DFT results

When BaY2ZrTe6 (space group P-31m, No. 162) is calculated with an independent-particle absorption spectrum (r2SCAN, shifted to HSE06's gap), the long-wave birefringence by independent particles is 0.267, the spread of the onset of absorption between polarisations is 0.46 eV, the long-wave refractive index by independent particles is 2.69, the electronic permittivity by independent particles is 7.22, the limiting solar efficiency of a film 100 nm thick is 16.0 % and the computed height of the onset of absorption above the band gap is 0.40 eV.

We ran r2SCAN+U with independent particles and r2SCAN+U's gap, at long wavelengths on CrVO4 (space group Pnc2, No. 30) and found that its long-wave birefringence by independent particles is 0.484 and its long-wave refractive index by independent particles is 3.01.

When Si3F10 (space group P21) is calculated with r2SCAN with independent particles and HSE06's gap, at long wavelengths, the long-wave birefringence by independent particles is 0.022 and the long-wave refractive index by independent particles is 1.29.

When 3R-InSe is calculated with r2SCAN+rVV10 with independent particles and HSE06's gap, at long wavelengths, the long-wave birefringence by independent particles is 0.182 and the long-wave refractive index by independent particles is 2.75.

When AlSbO4 (space group I41md) is calculated with r2SCAN with independent particles and G0W0's gap, at long wavelengths, the long-wave birefringence by independent particles is 0.080 and the long-wave refractive index by independent particles is 1.81.

We ran r2SCAN with independent particles and HSE06's gap, at long wavelengths on Na5CuSb2 (space group Pmma, No. 51) and found that its long-wave birefringence by independent particles is 0.426 and its long-wave refractive index by independent particles is 3.00.

We ran r2SCAN with independent particles and HSE06's gap, at long wavelengths on HgIn2Se2 (space group P-3m1, No. 164) and found that its long-wave birefringence by independent particles is 0.317 and its long-wave refractive index by independent particles is 2.87.

We ran r2SCAN with independent particles and HSE06's gap, at long wavelengths on GeSe (space group C2/m, No. 12) and found that its long-wave birefringence by independent particles is 0.165 and its long-wave refractive index by independent particles is 2.96. Experiment gives GeSe (Pnma) a refractive index of 4.25 (at 589 nm).

We ran r2SCAN with independent particles and HSE06's gap, at long wavelengths on Lu2Cu4O5 (space group P2_1/m, No. 11) and found that its long-wave birefringence by independent particles is 0.073 and its long-wave refractive index by independent particles is 2.22.

When CuFeO2 (space group Pna2_1, No. 33) is calculated with r2SCAN+U with independent particles and r2SCAN+U's gap, at long wavelengths, the long-wave birefringence by independent particles is 0.284 and the long-wave refractive index by independent particles is 2.79.

When Ga2Ge2SeS (space group P3m1) is calculated with r2SCAN+D4 with independent particles and HSE06's gap, at long wavelengths, the long-wave birefringence by independent particles is 0.045 and the long-wave refractive index by independent particles is 2.93.

We ran r2SCAN+U with independent particles and r2SCAN+U's gap, at long wavelengths on BaCuO2 (space group Cmcm, No. 63) and found that its long-wave birefringence by independent particles is 0.212 and its long-wave refractive index by independent particles is 2.19.

We ran r2SCAN with independent particles and HSE06's gap, at long wavelengths on W15Te6Se10S14 (space group P-6) and found that its long-wave birefringence by independent particles is 0.642 and its long-wave refractive index by independent particles is 3.56.

We ran r2SCAN+U with independent particles and r2SCAN+U's gap, at long wavelengths on La2FeMoO6 (space group P2_1/c, No. 14) and found that its long-wave birefringence by independent particles is 0.040 and its long-wave refractive index by independent particles is 2.45.

We ran r2SCAN with independent particles and HSE06's gap, at long wavelengths on KLi11B2P2(PO4)4 (space group Imm2, No. 44) and found that its long-wave birefringence by independent particles is 0.402 and its long-wave refractive index by independent particles is 1.88.

When Dy9S8F11 (space group C2/m, No. 12) is calculated with r2SCAN+rVV10 with independent particles and HSE06's gap, at long wavelengths, the long-wave birefringence by independent particles is 0.179 and the long-wave refractive index by independent particles is 2.27.